formula  symmetry  theory  remark  bulk elastic modulus [GPa]
Fe$_{2}$Ru$_{5}$Si  Pbam  DFT-PBEsol  not the ground state  271
TaCu$_{2}$Al  P4/mmm  DFT-PBEsol  -  169